[PBEsol] In2NP (space group P3m1), C(N) (site 1 of 3), sublattice concentration 1/9: substitution energy = 2.12 eV
[optB86b-vdW] Ga5In2Sb7 (space group P1), Te(Sb) (site 5 of 7), sublattice concentration 1/14 (remark: doubtful: it includes the strain energy of another functional's geometry): substitution energy = 0.05 eV
[r2SCAN+D3(BJ)] Si8C7Ge (space group F-43m), N(C) (site 2 of 2), sublattice concentration 1/28 (remark: doubtful): substitution energy = -0.33 eV
[r²SCAN] MoW4Ta2 (space group R-3m), Re(W) (next to 3 Mo, 4 Ta and 7 W), sublattice concentration 1/16: substitution energy = -0.49 eV
[LDA] YB6 (space group Pm-3m), Br(B), sublattice concentration 1/24 (remark: doubtful: it includes the strain energy of another functional's geometry): substitution energy = 5.36 eV
[HSE06] AlGa2InSb4 (space group I-42m), B(Al), sublattice concentration 1/5 (remark: doubtful: it includes the strain energy of another functional's geometry): substitution energy = 1.88 eV
[r²SCAN] HgKC2N2I (space group Cmcm), Ba(K), sublattice concentration 1/6 (remark: doubtful): substitution energy = -0.58 eV
[r²SCAN] MnPbMg2O6 (space group R3), Sb(Mg) (site 1 of 2), sublattice concentration 1/8 (remark: doubtful): substitution energy = 2.76 eV
[HSE06] NbS (space group P-3m1), In(Nb), sublattice concentration 1/18 (remark: doubtful: it includes the strain energy of another functional's geometry): substitution energy = 3.00 eV
[HSE06] Zn2Pt7Sr3 (space group C2/m), Ni(Zn), sublattice concentration 1/6: substitution energy = 1.28 eV
[r²SCAN] NiRu2Mo (space group P4/mmm), Fe(Ru), sublattice concentration 1/16: substitution energy = 0.19 eV
[r²SCAN] Mg2SiO4 (space group P-3m1), Br(O) (site 1 of 2), sublattice concentration 1/24: substitution energy = 10.38 eV
[MACE-MPA-0 (machine-learned potential)] GaZn2NiIr2Zr3 (space group Cm), Sc(Zr) (site 1 of 2), sublattice concentration 1/9: substitution energy = -0.07 eV
[rev-vdW-DF2] PdTe2 (space group Pnma), Br substituting for Te (site 2 of 2), 1 in 16 (remark: doubtful: it includes the strain energy of another functional's geometry): substitution energy = -0.07 eV
[LDA] RhZr6Sb2 (space group P31m), In(Sb), sublattice concentration 1/6 (remark: doubtful: it includes the strain energy of another functional's geometry): substitution energy = 1.50 eV
[LDA] Ti3Al (space group I4/mmm), Zn substituting for Al, 1 in 9 (remark: doubtful: it includes the strain energy of another functional's geometry): substitution energy = 0.46 eV